CuInSe2 (dopant: Cd, doping density: 10^18/cm³, growth: 600 °C at anion share 1 and Cu share 1)
functional: VASP (PBEsol with hybrid band edges)
remark: a lower limit
log₁₀ solid solubility (cm⁻³): 21.50

CuBr, doped with 10^15.1 cm⁻³ Li, grown at 280 °C with anion share 0.86
functional: VASP (PBEsol with hybrid band edges)
remark: a lower limit
log₁₀ solid solubility (cm⁻³): 21.50